DFT results

Formula & Space group & System & Theory & Remark & Result \\
\hline
Al2O3 film on the As-terminated In0.5Ga0.5As(001) substrate & - & As atom (bonded to 1 As at 2.49 Å, 1 Ga at 2.53 Å and 2 In at 2.67 Å; 2.4 Å from the defect's centre; 6.9 Å into the In0.5Ga0.5As from the interface) at a Ga vacancy (charge +1; 8.4 Å into the In0.5Ga0.5As from the interface) in a stack & r2SCAN ΔSCF on HSE06 geometries & atoms' shifts narrowly missed their lab check; one small model of the interface; the alloy is an ordered stand-in; atoms move off their sites & core-level As 3d binding-energy shift (relative to the mean line inside the In0.5Ga0.5As without the defect) 0.55 eV \\
zinc-blende gallium(III) arsenide & F-43m, #216 & substitutional tellurium impurity at the arsenic site (Te_{As}), charge +1, atom: As with 4 Ga at 2.43 to 2.46 Å, 4.1 Å from the defect & r2SCAN ΔSCF & such values missed their lab check; one k-point can split like atoms by about 0.3 eV & core-level As 3d binding-energy shift (relative to the perfect crystal) 0.27 eV; initial-state part of the As 3d shift (relative to the perfect crystal) 0.27 eV; final-state (screening) part of the As 3d shift (relative to the perfect crystal) 0.00 eV \\